formula & space group & case & method & energy of a vacancy of the least electronegative element with the RPA's correction [eV] \\
\hline
GeSi7 & P-43m & neutral Si vacancy & r²SCAN with the RPA's correction & 4.04 \\